DFT results

We ran HSE06 on an isolated sheet of Sn2GeSe6 (C2/m) (1 monolayer) and found that its electron affinity χ is 5.33 eV.